Computed values

According to DFT-r2SCAN, TaLa2NaS6 in #14 (remark: doubtful) has an electron band mass of 0.78 m_0.
At the GFN1-xTB (tight binding) level, B5N3P2 in #44 shows an electron band mass of 0.87 m_0.
At the BEEF-vdW level, ZnCd6Se7 in #160 shows an electron band mass of 0.07 m_0.
At the DFT-PBEsol level, Ba4BiAs3O10 in P1 shows an electron band mass of 1.20 m_0.
According to DFT-PBEsol, AgZn2InSe4 in I-42m has an electron band mass of 0.05 m_0.
According to DFT-r2SCAN, Cu4Ca2Te3Se in #8 has an electron band mass of 0.21 m_0.
According to HISS, AlInCu2Se2S2 in #1 has an electron band mass of 0.20 m_0.
According to HLE17, Ga2Tl2S3Te in #156 has an electron band mass of 0.20 m_0.
According to DFT (LDA), Au2Cs3Br in #71 has an electron band mass of 0.45 m_0.
According to DFT-r2SCAN, BaSrZnSeO6 in F-43m has an electron band mass of 0.18 m_0.
According to DFT-r2SCAN, SrAs2Se4 in #1 has an electron band mass of 0.34 m_0.
At the vdW-DF3-opt2 level, Zn4CdSeTe4 in #44 shows an electron band mass of 0.07 m_0.
According to r²SCAN+D3(BJ)-ATM, HgCd3S3Te in #8 has an electron band mass of 0.10 m_0.
According to r²SCAN+D3(BJ), Ca3SrS4 in #123 (remark: doubtful) has an electron band mass of 0.42 m_0.
At the DFT-PBEsol level, Rb2HOCl in #11 shows an electron band mass of 0.42 m_0.
According to DFT-HSE06, CrMgSr2O6 in #87 (remark: doubtful) has an electron band mass of 1.01 m_0.
According to DFT-PBEsol, PbAgTeF in #129 has an electron band mass of 0.26 m_0.
According to DFT (LDA), ZnCuAgSiSe4 in #82 has an electron band mass of 0.08 m_0.
At the MS2 level, Ba4SeSH4 in #65 shows an electron band mass of 0.52 m_0.
At the SG4 level, AlYCO in #166 shows an electron band mass of 0.37 m_0.
At the DFT (LDA) level, LiK2F3 in #15 shows an electron band mass of 0.59 m_0.
At the r²SCAN+rVV10 level, TlPtHfLi in #216 shows an electron band mass of 1.26 m_0.
At the SG4 level, InScGaAl2N5 in Cm shows an electron band mass of 0.29 m_0.
At the MGGAC level, Ba3HfZrTiO9 in P3m1 shows an electron band mass of 0.72 m_0.